## amorphous In-Ga oxide (In:Ga = 2:1), O atom (bonded to 3 In and 1 Ga; to 2 In and 1 Ga without the defect; 3.65 Å from the defect) at an O vacancy holding two H (charge 0; as two H on metals; the missing O was bonded to 4 In; nearest metals In at 2.1 Å, In at 2.2 Å, In at 2.6 Å, In at 2.6 Å and In at 3.5 Å)
LAK on r2SCAN geometries results
remark: such values missed their lab check; a learned potential made the glass
¹⁷O quadrupolar coupling constant C_Q: -2.82 MHz

## La2O3 (0001) facet (hexagonal phase, hydroxylated with OH, rearranged) with F in place of OH at an areal density of 5.0 nm⁻², periodic surface cell, 1.20 nm² in area
r2SCAN+rVV10 results
vacuum level shift relative to the unmodified surface, referenced to the electrostatic potential deep in the slab: 0.58 eV

## the gas-phase reaction TaF2Cl3 → TaFCl3 + F
a collision-limit estimate on ωB97M-V//PBE0-D3(BJ) results
remark: not checked against measurements
maximum possible log10 k∞ at 200 °C, k∞ in s⁻¹: -40.2
maximum possible log10 k∞ at 300 °C, k∞ in s⁻¹: -30.0
maximum possible log10 k∞ at 400 °C, k∞ in s⁻¹: -22.9

## hydroxylated monoclinic ZrO2(-111) facet bearing 4.5 bridging OH groups per square nanometer, reaction O-H* + MoOCl4 → O-MoOCl3* + HCl, lateral cell area 1.33 nm², under 10 Pa of gas
transition-state theory on ωB97M-V//r2SCAN+rVV10 results
remark: r2SCAN+rVV10 missed its lab check on sticking probabilities; a lower path may exist; includes a rearrangement of the surface
Arrhenius activation energy of the reaction from the adsorbed state at 250 °C: 0.56 eV
log10 of the rate constant from the adsorbed state in s⁻¹ at 250 °C: 7.5

## Ta on W's site in amorphous W2N, mean over sites
PBEsol on r2SCAN geometries results
remark: not checked against measurements; a learned potential made the glass; some hops don't start from their lowest state; sites were chosen for an easy hop of the host's atom
migration energy for exchange with a neighbouring W vacancy: 1.23 eV

## 5-layer stack of WS2 in AbA CaC BcB CbC BcB stacking, registry given bottom first, anions in caps
optB86b-vdW results
remark: not checked against measurements
vacuum-aligned VBM (upper-side vacuum): -5.301 eV
CB edge position vs. top vacuum level: -4.223 eV

## an isolated pair of neutral Se and Cs atoms, lowest electronic state found, relative to the separate atoms
scalar-relativistic PBE0 results
remark: not checked against measurements
energy relative to the separated atoms at R = 0.7 Å: 917.6 eV
energy relative to the separated atoms at R = 0.8 Å: 558.3 eV
energy relative to the separated atoms at R = 0.9 Å: 351.1 eV
energy relative to the separated atoms at R = 1 Å: 230.5 eV
energy relative to the separated atoms at R = 1.1 Å: 156.0 eV
energy relative to the separated atoms at R = 1.2 Å: 107.2 eV

## Al(C2H5)Br on the Al-terminated (110) surface of Al3Ta
rev-vdW-DF2 results
adsorbate net charge from Bader charge analysis: -0.30 e
ΔΦ upon adsorption (1 adsorbate per 1.4 nm²): 0.07 eV
maximum harmonic vibrational wavenumber of the adsorbate: 2980 cm-1